* Sn5Ge5Si6 (P3m1), neutral Ge vacancy (site 3 of 5), 48-atom cell, from the pure elements: DFT-PBEsol (remark: doubtful) energy of formation -0.50 eV
* Ta2Ru3 (I4/mmm), neutral Ru-site vacancy (V(Ru)) (next to 6 Ru and 8 Ta), Ru-rich environment, 25 atoms per supercell: DFT-PBEsol energy of formation 1.79 eV
* TiNb3Co7Cu (Cm), neutral Nb-site vacancy (V(Nb)) (next to 9 Co, 3 Cu, 3 Nb and 1 Ti), pure-element reservoirs, 36-atom supercell: DFT-PBEsol energy of formation 2.29 eV
* Mn4ZnGaC2 (P-6m2), neutral Ga-site vacancy (V(Ga)), pure-element reservoirs, 32-atom supercell: r2SCAN+rVV10 energy of formation 2.01 eV
* Nb3Te5 (P1), neutral Te-site vacancy (V(Te)) (site 7 of 10), Te-rich environment, 32 atoms per supercell: r2SCAN-L (remark: doubtful: it includes the strain energy of another functional's geometry) energy of formation 2.81 eV
* La6SnO12 (R-3), neutral La self-interstitial (La(i)), pure-element reservoirs, 38-atom supercell: DFT-PBEsol energy of formation -7.52 eV
* TiNb4TaC6 (P1), neutral C-site vacancy (V(C)) (next to 5 Nb and 1 Ti), pure-element reservoirs, 36-atom supercell: DFT-r2SCAN energy of formation 0.33 eV
* BeAs2 (P21/c), neutral As vacancy (site 1 of 4), 48-atom cell, As-rich: DFT-r2SCAN energy of formation 2.97 eV